First-principles data

When ScHI<sub>2</sub> on the Al/Sc-terminated (111) surface of Al<sub>3</sub>Sc is calculated with rev-vdW-DF2 (remark: this method missed its lab check), the ΔE<sub>f</sub> (vs. Sc(s), HI(g), H<sub>2</sub>(g)) is -5.42 eV.
We ran scalar-relativistic Hartree-Fock on a two-atom system of uncharged Fe and Rb in free space (zero of energy at infinitely separated atoms, lowest electronic state obtained) (remark: not checked against measurements) and found that its interaction potential at an internuclear distance of 1.2 Å is 52.83 eV, its interaction potential at an internuclear distance of 1.3 Å is 37.07 eV, its interaction potential at an internuclear distance of 1.4 Å is 26.19 eV, its interaction potential at an internuclear distance of 1.5 Å is 18.91 eV, its interaction potential at an internuclear distance of 1.6 Å is 13.90 eV and its interaction potential at an internuclear distance of 1.8 Å is 8.117 eV.
When aqueous [Ru(HPO4)(H2O)5]⁺ (octahedral, doublet, ligand bound by 1 phosphoryl O, protonated at phosphoryl O; ligand, in any protonation state: phosphate) is calculated with ωB97M-V/SMD//B3LYP-D4 with no outer waters, the net atomic charge of ruthenium from intrinsic atomic orbitals is 1.39 e, the IAO charge on the HPO<sub>4</sub> ligand is -1.32 e, the IAO group charge averaged over the water ligands is 0.19 e, the highest IAO charge on any H atom is 0.451 e and the integrated spin density on Ru is 0.90.
We ran HSE on Au on Si's site in α-quartz SiO2 (space group P3221) (charge +1, spin 1, about C1 symmetry, nucleus: Au with 4 O at 1.87 to 1.89 Å, part of the defect and with the most spin) (remark: transition-metal guests' couplings missed their lab check; the orbital term is left out, and may be large) and found that its isotropic hyperfine parameter a for ¹⁹⁷Au is -68.9 MHz and its ¹⁹⁷Au hyperfine anisotropy parameter (A<sub>∥</sub> − a<sub>iso</sub>)/2 is 2.99 MHz.
We ran RPBE ΔSCF on r2SCAN+rVV10 geometries on a surface Al atom (bonded to 6 Ru and 3 Al, and to Cl of the adsorbate; level with the adsorbate-free surface's top heavy atom; one of 2 alike) beside reacted SiMe2Cl2 (split into C2H6Si (on Ru) and 2 × Cl (on Al and Ru)) on clean RuAl(110) surface (1.00 nm⁻² coverage) (remark: its lab check passed, but had no case like this; other products may be lower) and found that its ΔBE(Al 2p3/2) vs. the substrate peak is 0.59 eV.
When the gas-phase reaction HfF(OH)3 → Hf(OH)3 + F is calculated with ωB97M-V//PBE0-D3(BJ) (remark: not checked against measurements), the bond-breaking enthalpy at 298 K is 664.9 kJ mol⁻¹, the reaction free energy at 298 K and 1 bar is 627 kJ mol⁻¹, the reaction free energy at 500 K and 1 bar is 602 kJ mol⁻¹ and the reaction free energy at 700 K and 1 bar is 577 kJ mol⁻¹.
When a substrate-free ultrathin HfO<sub>2</sub> film (polar orthorhombic Pmn21 parent phase, (101) orientation, 6 cation layers) (per 26 Å² surface cell, 1 O replaced with F on the negative polar face and as many F⁻ added to the positive one, axes of the 3.4 × 5.1 × 3.8 Å cell) is calculated with r2SCAN+rVV10 (remark: not checked against measurements; it may have no barrier to the lower form; only metastable), the average Bader charge on the cations of cation plane 1, counting from the surface with positive polarization charge is 2.63 e, the average Bader charge on the cations of cation plane 2, counting from the surface with positive polarization charge is 2.67 e, the average Bader charge on the cations of cation plane 3, counting from the surface with positive polarization charge is 2.66 e, the average Bader charge on the cations of cation plane 4, counting from the surface with positive polarization charge is 2.65 e, the average Bader charge on the cations of cation plane 5, counting from the surface with positive polarization charge is 2.65 e and the average Bader charge on the cations of cation plane 6, counting from the surface with positive polarization charge is 2.63 e.
When Cu substituted for one Ta atom 3.7 Å beneath the N-terminated (10-11) surface of ε-TaN is calculated with r2SCAN+rVV10 on rescaled rev-vdW-DF2 geometries (remark: the same calculation in rev-vdW-DF2 missed its lab check on pure metals), the substitution energy E<sub>sub</sub> (Cu on the Ta site, elemental solid reference states) is 4.63 eV.
When TiI4* on Si/Ti-terminated Ti5Si3(0001) is calculated with optB88-vdW//rev-vdW-DF2 (remark: the same calculation in rev-vdW-DF2 missed its lab check on binding energies; its magnetic state may differ from rev-vdW-DF2's; the program warned about an electronic state; some starts fell apart, so it may be short-lived), the adsorption free energy in the harmonic approximation at 200 °C and 10 Pa is -2.15 eV, the adsorption free energy in the harmonic approximation at 300 °C and 10 Pa is -1.87 eV and the adsorption free energy in the harmonic approximation at 400 °C and 10 Pa is -1.60 eV.
We ran ωB97M-V without VV10//ωB97X-D3(BJ) on gaseous TaI2 (name: tantalum diiodide) (remark: not checked against measurements; a ground state's spin is unsure) and found that its isotropic static electronic polarizability is 17.4 Å3.
When C<sub>O</sub> in HfZrO<sub>4</sub> (space group Pc, No. 7) (polar orthorhombic phase, Hf and Zr in alternate (001) planes, charge +1, spin 1/2, on the O site with 2 Hf and 2 Zr at a mean 2.19 Å, about C1 symmetry, nucleus: C with 1 O at 1.43 Å, 2 Zr at 2.23 to 2.26 Å and 2 Hf at 2.36 to 2.53 Å, part of the defect and with the most spin) is calculated with r2SCAN on HSE06 geometries (remark: this charge is never the stable one), the integrated spin magnetization in the atom's Voronoi volume is 0.638 electrons.
When the reaction GaCl3(g) → GaCl2* + Cl* (dissociative adsorption) at two bonded surface atoms (bare Si and bare Si) on otherwise H-terminated Si(110) (A = 1.25 nm² per surface cell) is calculated with r2SCAN+rVV10, the d(Ga-Si) of the new bond, product is 2.38 Å and the d(Cl-Si) of the new bond, product is 2.09 Å.